Calculated properties

Formula & Space group & Case & Functional & Result \\
\hline
demicheleite-(Cl) (BiSCl) & Pnma & uniaxial strain ∥ [010]: +2% & PBE+D3(BJ) & strain energy 1.542 meV atom⁻¹; σ (uniaxial, tension positive) 1.036 GPa \\
V3C2F & P-4m2 & under biaxial strain of -1.2% in the (001) plane & PET-OMat-S (machine-learned potential) & strain energy 3.414 meV atom⁻¹; average of the two in-plane principal stresses (tension taken as positive) -4.261 GPa \\
B2NP & P3m1 & +1% biaxial strain in the (11-20) plane & PET-MAD-S 1.6 (machine-learned potential) & strain energy 2.695 meV atom⁻¹; average of the two in-plane principal stresses (tension taken as positive) 4.983 GPa \\
WMoS4 & P-6m2 & under biaxial strain of +3% in the (0001) plane & DFT-LDA & strain energy 27.03 meV atom⁻¹; average of the two in-plane principal stresses (tension taken as positive) 8.323 GPa \\
w-BN & P63mc & +3% uniaxial deformation along [0001], cell otherwise fixed & GGA-PBEsol & strain energy 15.80 meV atom⁻¹; σ (uniaxial, tension positive) 28.11 GPa \\
In3Ga5N8 & Pm & +0.5% biaxial strain in the (001) plane & GGA-PBEsol & strain energy 0.559 meV atom⁻¹; average of the two in-plane principal stresses (tension taken as positive) 1.525 GPa \\
WPt3 & I4/mmm & under biaxial strain of -2.25% in the (001) plane & PET-OMat-S (machine-learned potential) & strain energy 19.11 meV atom⁻¹; average of the two in-plane principal stresses (tension taken as positive) -9.170 GPa \\
theta-Al2O3 & - & shear strain of +1.12% between the [001] and [010] directions & vdW-DF2 & strain energy 0.215 meV atom⁻¹; shearing stress 0.604 GPa \\